| compound | space group | system | method | remark | result |
|---|---|---|---|---|---|
| TaMnBaNaO6 | F-43m | (100)-oriented surface | DFT-r2SCAN | may be polar | specific surface energy 1.15 J/m^2 |
| nickel silicide Ni2Si | P-62m | - | DFT-r2SCAN | - | magnetic moment per atom 0.00 μ_B/atom |
| Th4AuAs3 | Cmcm | (111) surface | r²SCAN+rVV10 | - | vacuum work function 3.21 eV |
| tantalum vanadium nitride Ta2VN5 | P21/c | - | DFT-r2SCAN | - | energy relative to competing phases 116 meV/atom; cohesive energy of the solid 6.64 eV/atom |
| AlV3S6 | P-1 | - | DFT-r2SCAN | - | bulk elastic modulus 76 GPa |
| titanium iron beryllium silicide Ti3Fe3BeSi2 | P-62m | - | DFT-r2SCAN | - | bulk elastic modulus 137 GPa |
| intermetallic Nb2Fe | P4/mmm | - | DFT-r2SCAN | - | shear modulus 56 GPa; Young's modulus (Y) 151 GPa |
| titanium iron iridium silicide Ti2Fe3IrSi2 | Pn-3m | double counting: fixed, bands: r2scan, kelvin: 600 | r²SCAN+DMFT at 600 K with a fixed double counting | - | proportion of states on the magnetic ions at the poorer edge of the DMFT band gap, defined as 0 if the gap is absent or set by a broad band 0.00 % |
| K3Na2SiP3 | Cmce | - | LAK | - | calculated minimum vertical gap between the valence and conduction bands 2.05 eV |
| MnBAs2O8 | C2 | - | DFT-HSE06 | the magnetic order is undecided | magnetic moment per atom 0.00 μ_B/atom |
| intermetallic MnFeSn4 | P4/nbm | - | DFT-r2SCAN | - | atomic volume 20.1 Å³ per atom |
| zirconium sulfide Zr3S | Cm | - | DFT-r2SCAN | - | atomic volume 20.1 Å³ per atom |
| nickel beryllium oxide NiBe3O | P-4m2 | - | DFT-r2SCAN | the magnetic order is undecided | highest magnetic moment on any atom 0.11 μ_B; volume magnetization μ0M 0.01 T; unsigned degree of spin polarisation at EF 4 %; energy of the lowest non-ferromagnetic order relative to the ferromagnetic state 0.0 meV per magnetic atom |
| manganese iron platinum boride MnFe3PtB4 | P42mc | (110)-oriented surface | DFT-r2SCAN | - | vacuum work function 4.97 eV |
| Er2Fe6Co6P7 | P-6 | (20-21) surface | DFT-r2SCAN | - | specific surface energy 1.97 J/m^2 |
| Ni3GeO5 | P-1 | - | r²SCAN+U | - | highest magnetic moment on any atom 1.70 μ_B; volume magnetization μ0M 0.26 T; energy of the lowest non-ferromagnetic order relative to the ferromagnetic state -42 meV per magnetic atom |
| Ca2CuSb | Fm-3m | - | r²SCAN+rVV10 | - | bulk elastic modulus 46 GPa |
| niobium nickel selenide NbNi3Se5 | C2/m | - | r²SCAN+rVV10 | - | magnetic moment per atom 0.03 μ_B/atom |
| CuSiO3 | P21/c | double counting: following, bands: r2scan, kelvin: 600 | r²SCAN+DMFT at 600 K with no U on the anions | - | proportion of states on the magnetic ions at the poorer edge of the DMFT band gap, defined as 0 if the gap is absent or set by a broad band 35 % |
| intermetallic Ba2Ru | P-3m1 | double counting: fixed, bands: r2scan, kelvin: 600 | r²SCAN+DMFT at 600 K with a fixed double counting | - | proportion of states on the magnetic ions at the poorer edge of the DMFT band gap, defined as 0 if the gap is absent or set by a broad band 0.00 % |
| RuOI2 | Immm | - | r²SCAN+rVV10 | - | ρ 6.30 g/cc; cohesive energy of the solid 3.60 eV/atom; total DOS at the Fermi energy 0.111 per eV per atom |
| cobalt titanium sulfide Co3TiS5 | P-3m1 | - | r²SCAN+rVV10 | - | atomic volume 15.1 Å³ per atom |
| V2OCl4 | P42/mmc | - | r²SCAN+U+rVV10 | - | atomic volume 22.1 Å³ per atom |
| α-AlLiH4 | - | - | r²SCANh | - | calculated bandgap energy 5.80 eV |